First-principles data

Within HSE06, Y2SeS2 (space group C2/c) (remark: doubtful: it includes the strain energy of another functional's geometry) is found to have a mixing energy relative to Y2Se3 and Y2S3 in the C2/c structure of -9.749 meV per atom.